According to PBEsol, Sn_Ta in cubic KTaO3 in Pm-3m (1 in 8) has a substitutional energy of 6.38 eV.

According to SCAN+rVV10, N_O in trigonal Ti6CO2 in P-31m (1 in 6) (remark: doubtful: it includes the strain energy of another functional's geometry) has a substitutional energy of 1.76 eV.

At the HSE06 level, Ta_Ti in tetragonal TiNb2 in I4/mmm (1 in 9) shows a substitutional energy of -0.24 eV.

According to HSE06, Cl_O (site 1 of 2) in tetragonal TaTi2O6 in P4_2/mnm (1 in 24) (remark: doubtful: it includes the strain energy of another functional's geometry) has a substitutional energy of 3.75 eV.

According to r2SCAN+SOC, Li_Zn in tetragonal NbPd5Zn in P4/mmm (1 in 4) has a substitutional energy of 0.79 eV.

At the rVV10 level, vanadium replacing platinum (next to 5 S and 1 Se) in triclinic ordered PtS0.75Se0.75Te0.5 in P1 (1 in 8) shows a substitutional energy of -0.86 eV.

At the HSE06 level, In_V in orthorhombic CaV2O5 in Pmmn (1 in 8) (remark: not the ground state; doubtful: it includes the strain energy of another functional's geometry) shows a substitutional energy of 4.82 eV.

According to HSE06, W_Zr (site 1 of 4) in trigonal HfZr4MoN6 in P3m1 (1 in 16) has a substitutional energy of 2.73 eV.

According to PET-OMat-S (machine-learned potential), Mg substituting for Sc in rock-salt ScS in Fm-3m (1 in 16) has a substitutional energy of 1.05 eV.

At the optB88-vdW level, Bi_Ag in cubic PtAg3 in Pm-3m (1 in 24) (remark: doubtful: it includes the strain energy of another functional's geometry) shows a substitutional energy of 0.08 eV.

According to r2SCAN+rVV10, Ga_Fe (site 5 of 7) in orthorhombic Fe11Co2Pt2Ni in Pmm2 (1 in 22) (remark: doubtful: it includes the strain energy of another functional's geometry) has a substitutional energy of -0.47 eV.

At the TM level, Au substituting for Mg (4-fold site) in Mg9Si5 in P63/m (1 in 18) (remark: doubtful: it includes the strain energy of another functional's geometry) shows a substitutional energy of -0.04 eV.

At the PET-OMAD-S (machine-learned potential) level, Au_Pd (site 3 of 3) in orthorhombic La2Pd4GaAs3 in C222 (1 in 12) shows a substitutional energy of 0.78 eV.

At the r²SCAN level, Y_Sr in tetragonal Sr2SnO4 in P4_2/ncm (1 in 8) shows a substitutional energy of 0.30 eV.

According to MACE-MPA-0 (machine-learned potential), Ge substituting for As in BaCaAs2 in P-6m2 (1 in 16) has a substitutional energy of 1.18 eV.

According to PET-MAD-S 1.6 (machine-learned potential), V substituting for Ti in Ti6Ir7Al16 in Fm-3m (1 in 6) has a substitutional energy of 0.80 eV.

At the PET-MAD-S 1.6 (machine-learned potential) level, Ag substituting for Ta in Ta2AlC MAX phase in P63/mmc (1 in 16) shows a substitutional energy of 3.16 eV.

At the optPBE-vdW level, Pt substituting for As in Cu3AsS4 in Pmn21 (1 in 4) (remark: doubtful: it includes the strain energy of another functional's geometry) shows a substitutional energy of 0.36 eV.

At the OFR2 level, Cd_Al (14-fold site) in tetragonal PtNi2Al3 in P4/mmm (1 in 12) (remark: doubtful: it includes the strain energy of another functional's geometry) shows a substitutional energy of 1.57 eV.

At the PET-OMat-S (machine-learned potential) level, Co_Pt (site 2 of 4) in monoclinic TiPt4Ni3Si8 in Pm (1 in 8) shows a substitutional energy of 0.48 eV.

At the r²SCAN level, Ga_Nb (3-fold site) in trigonal Ba5Nb4O15 in P-3m1 (1 in 4) shows a substitutional energy of 8.06 eV.

At the PBEsol level, B substituting for Si (site 4 of 5) in Ge2Si5C in Cm (1 in 30) shows a substitutional energy of 1.53 eV.

At the HSE06 level, Pd_Mn (next to 6 Al and 6 Mn) in gamma2-Mn5Al8 (1 in 10) shows a substitutional energy of -2.00 eV.

At the HSE06 level, Zn substituting for Ga in RhPtGa4 in P4/mmm (1 in 16) shows a substitutional energy of 0.35 eV.